We ran r²SCAN on Zn substituting for Cu in Cu2GaAlTe4 [I-42m] (1 in 8) (remark: doubtful) and found that its substitution energy is -0.01 eV. When an atomically thin sheet of PdZrMoSe6 [Cm, #8] (2-layer) is calculated with r²SCAN (remark: doubtful), the work function Φ is 5.66 eV. We ran GGA-PBEsol on a (11-20) film of RuCo2PtAl4 (about 8 Å thick ({110} on the underlying cubic axes), with Ga for the outermost Al) (remark: doubtful) and found that its electronic density of states near the Fermi level (within about 0.2 eV) is 0.599 states/eV per atom. When the Rb2CdF4(001) surface [I4/mmm, #139] (t_film = 13.8 Å) is calculated with TASK, the ionization energy is 5.79 eV. We ran MS-PBEl on Nb-site Ir in double perovskite Sr2AlNbO6 (site fraction 1/4) (remark: doubtful: it includes the strain energy of another functional's geometry) and found that its substitution energy is 8.62 eV. We ran BEEF-vdW on Ti2GaN [R3m, #160] (remark: doubtful: it includes the strain energy of another functional's geometry) and found that its ΔEf is -1.13 eV per atom. We ran HSE06 on a neutral Si-on-Ge antisite (site 4 of 8) in SiGe [R3m] (48-atom cell) and found that its calculated largest Eg near the Fermi energy is 0.993 eV and its calculated electronic gap between occupied and empty levels is 0.993 eV. Measurements on Si0.5Ge0.5 (alloy, amorphous) find an optical gap of 1.45 eV (film, hydrogenated a-Si,Ge:H, about 50 at.% Ge, glow discharge, Tauc plot). We ran optB88-vdW on the (100) surface of MgLu2Ge2 [P4/mbm] (7.1 Å film) (remark: doubtful: it includes the strain energy of another functional's geometry) and found that its surface energy per unit area is 1.45 J/m2. We ran HISS on the W5As4(110) surface [I4/m, #87] (t_film = 13.6 Å) and found that its work function Φ is 4.20 eV. We ran r²SCAN+SOC on Au-site Pt in Mg3Au2Zn [P4/mmm, #123] (site fraction 1/16) (remark: doubtful: it includes the strain energy of another functional's geometry) and found that its substitution energy is -0.51 eV. When PdZn5 [Cmmm, #65] is calculated with AM05 (remark: doubtful: it includes the strain energy of another functional's geometry), the ΔEf is -0.24 eV per atom. We ran rev-vdW-DF2 on the Sc4Rh2AuCu(10-10) surface [R-3m, #166] (t_film = 6.6 Å) and found that its work function Φ is 3.60 eV.